Computed values

Formula, Case, Functional, Remark, Gibbs energy rise at 25 °C (between the two points that set ωB97M-V's barrier) [kJ/mol]
water attack in the aqueous phase that breaks the Si–Si bond of SiF2-Si on a (100)-type edge of a ten-atom silicon cage passivated with hydrogen, "microsolvated by 3 additional waters, in pure water, associative channel", B3LYP-D4/C-PCM, this method missed its lab check, 78.3
"Ga-O bond cleavage by HCl in aqueous solution in Ga(OH)2(H2O)-OIn(OH)2(H2O) (a cluster model for In, Ga, Zn or Sn oxides such as IGZO or ITO)", "pathway with the new ligand coordinating to the metal first, 3 additional explicit waters, preformed etchant complex at 1 mol/L", B3LYP-D4/C-PCM, "this method missed its lab check; rough, as its top isn't a saddle; the metal has fewer neighbors than in many solids, so may react far more easily than its film; the metal may hold too few waters; ωB97M-V's barriers on metals are below measured ones; forms with a further bridge, which can be much lower, were left out", 19.5
aqueous-phase Si–N bond breaking by HCl in silicon nitride modeled by the Si(NHSiH3)3-NH2 cluster, "associative reaction path, 1 M etchant as a preformed complex, 3 added explicit waters", B3LYP-D4/C-PCM, this method missed its lab check; ωB97M-V's Si-N barriers are far below those from measured etch rates, 77.4
"hydrolytic scission of the Si–C bond of Si(OSiH3)3–CH3, a molecular model of low-k organosilicate glass, promoted by ethylenediamine (EDA) in water", "associative attack at 1 molar etchant, with 3 more water molecules included explicitly", B3LYP-D4/C-PCM, this method missed its lab check, 171.6
the aqueous cleavage of the Si-O bond of Si(CH3)(OH)2-OSiH3 (a cluster model of a low-k organosilicate) by HF with HCl, "3 further explicit waters, etchant at 1 mol/L, its parts already together, associative path", B3LYP-D4/C-PCM, this method missed its lab check, 66.2
Si-Sn bond-breaking step in wet etching of SiGeSn (modeled by the SiH2(OH)-SnH3 cluster) by liquid water, "+3 explicit H2O, pure H2O, direct, no adduct", B3LYP-D4/C-PCM, this method missed its lab check, 56.1
the aqueous cleavage of the Si-O bond of SiH2(OH)-OSiH3 (a cluster model of hydrogen silsesquioxane) by HF with H3O⁺, "3 further explicit waters, etchant at 1 mol/L, its parts already together, associative path", B3LYP-D4/C-PCM, this method missed its lab check, 60.8
"the aqueous cleavage of the Zn-O bond of Zn(OH)(H2O)2-OZn(OH)(H2O)2 (a cluster model of an oxide of In, Ga, Zn or Sn, such as IGZO or ITO) by F⁻", "3 further explicit waters, etchant at 1 mol/L, a path on which the metal first binds the new group", B3LYP-D4/C-PCM, "this method missed its lab check; the metal has fewer neighbors than in many solids, so may react far more easily than its film; the metal may hold too few waters; ωB97M-V's barriers on metals are below measured ones; forms with a further bridge, which can be much lower, were left out", 30.4
aqueous cleavage of the Si-N bond of Si(NH2)3-NH2 (a cluster model of silicon nitride) by water (helped by NH4⁺), "associative attack at 1 molar etchant, with 3 more water molecules included explicitly", B3LYP-D4/C-PCM, this method missed its lab check; ωB97M-V's Si-N barriers are far below those from measured etch rates, 45.4
"Si-C bond breaking in the Si(CH2SiH3)2F-CH2SiH3 model cluster for SiC or SiCO (etch species: HF2⁻, solvent: water)", "adduct-free direct pathway, 1 M etchant, 3 added explicit waters", B3LYP-D4/C-PCM, "this method missed its lab check; B3LYP-D4 and ωB97M-V disagree, so the saddle may be misplaced", 185.3
wet-etch step in which HF in water breaks the Si-Ge bond of the SiGe cluster model SiH(OH)2-GeH3, "associative attack at 1 molar etchant, with 3 more water molecules included explicitly", B3LYP-D4/C-PCM, this method missed its lab check; ωB97M-V's barriers for Ge and SiGe are far above those from measured etch rates, 66.4
wet-etch step in which HCl in water breaks the In-N bond of the InN cluster model In(OH)F(H2O)-NHIn(OH)2(H2O), "pathway with the new ligand coordinating to the metal first, 3 additional explicit waters, preformed etchant complex at 1 mol/L", B3LYP-D4/C-PCM, "this method missed its lab check; the metal has fewer neighbors than in many solids, so may react far more easily than its film; the metal may hold too few waters; ωB97M-V's barriers on metals are below measured ones; forms with a further bridge, which can be much lower, were left out", 68.1
"Si-C bond breaking in the Si(OH)3-CH2SiH3 model cluster for SiC or SiCO (etch species: HF2⁻, solvent: water)", "associative attack at 1 molar etchant, with 3 more water molecules included explicitly", B3LYP-D4/C-PCM, this method missed its lab check, 166.4
aqueous cleavage of the Si-O bond of Si(OH)3-OCH3 (a cluster model of deposited SiO2) by HF with H3O⁺, "associative reaction path, 1 M etchant as a preformed complex, 3 added explicit waters", B3LYP-D4/C-PCM, this method missed its lab check, 58.5
aqueous Sn-O scission with OH⁻ as the etching species (Sn(OH)3-OSn(OH)3 cluster for SnO2), "1 M etchant, +4 explicit H2O, hydrolytic cleavage", B3LYP-D4/C-PCM, "this method missed its lab check; the metal has fewer neighbors than in many solids, so may react far more easily than its film; the metal may hold too few waters; ωB97M-V's barriers on metals are below measured ones; forms with a further bridge, which can be much lower, were left out", 46.3
silicon–carbon bond cleavage by the F⁻ ion in water for SiC or SiCO modeled as the cluster Si(CH2SiH3)2F-CH2SiH3, "associative attack at 1 molar etchant, with 3 more water molecules included explicitly", B3LYP-D4/C-PCM, this method missed its lab check, 184.7